First-principles data

## Pd2CuGa (space group P4/mmm), -0.8% biaxial strain in the (001) plane
LDA results
mean density of states in a window of roughly ±0.2 eV centred on EF: 0.185 states/eV per atom
Fermi velocity averaged over the Fermi surface: 5.916 10⁵ m/s

## Mn2V3Pt2Ni3 (space group P4/mmm)
v2-sregTM results
mean density of states in a window of roughly ±0.2 eV centred on EF: 0.904 states/eV per atom
spin polarisation near the Fermi level: -11.81 %
largest local magnetic moment (spin contribution): 3.374 Bohr magnetons

## Al4CeGa2Ir (space group P4/mmm, no. 123), same cell size and shape as CeIrAl4Si2
mBEEF results
remark: doubtful: a missing or small moment may come from starting with too little spin, or none
mean density of states in a window of roughly ±0.2 eV centred on EF: 0.688 states/eV per atom

## Nb2NiV (space group Ama2, no. 40), [010] axis strained uniaxially by +0.8%
r2SCAN+SOC results
mean density of states in a window of roughly ±0.2 eV centred on EF: 1.286 states/eV per atom

## CTa3 (space group Cmcm, no. 63), same cell size and shape as V3C
r2SCAN+rVV10 results
mean density of states in a window of roughly ±0.2 eV centred on EF: 0.369 states/eV per atom

## AlNi4Ru3 (space group Pmmm, no. 47)
LAK results
mean density of states in a window of roughly ±0.2 eV centred on EF: 1.105 states/eV per atom

## FeMnWZn (space group F-43m, no. 216), same cell size and shape as WMnFeAl
OFR2 results
mean density of states in a window of roughly ±0.2 eV centred on EF: 0.849 states/eV per atom
Fermi velocity averaged over the Fermi surface: 1.802 10⁵ m/s
spin polarisation near the Fermi level: -81.18 %
largest local magnetic moment (spin contribution): 0.790 Bohr magnetons

## Hf4N (space group Cmce), at 10 GPa
r2SCAN results
mean density of states in a window of roughly ±0.2 eV centred on EF: 0.508 states/eV per atom

## Co4Mo3Sn2 (space group P-3m1, no. 164), applied [1-100]–[0001] shear of +2.25%
r2SCAN results
mean density of states in a window of roughly ±0.2 eV centred on EF: 0.569 states/eV per atom
spin polarisation near the Fermi level: 26.62 %
largest local magnetic moment (spin contribution): 1.672 Bohr magnetons
energy relative to the unstrained structure: 1.617 meV per atom
τ: 1.609 GPa

## Au3PdSr4 (space group Pmm2, no. 25), [001] axis strained uniaxially by +0.75%
TM results
remark: doubtful
mean density of states in a window of roughly ±0.2 eV centred on EF: 0.499 states/eV per atom

## Ag2Al3Co (space group P4/mmm, no. 123)
SCAN+rVV10 results
mean density of states in a window of roughly ±0.2 eV centred on EF: 0.169 states/eV per atom
spin polarisation near the Fermi level: 4.72 %
largest local magnetic moment (spin contribution): 1.001 Bohr magnetons

## HfAg3 (space group Pm-3m), on the lattice of VAg3
WC results
mean density of states in a window of roughly ±0.2 eV centred on EF: 1.169 states/eV per atom
Fermi velocity averaged over the Fermi surface: 3.244 10⁵ m/s